Within WC, Zr2HO3 (No. 224) (remark: doubtful: it includes the strain energy of another functional's geometry) is found to have a ΔE_mix vs. Fm-3m ZrH2 and Fm-3m ZrO2 of 188.5 meV per atom.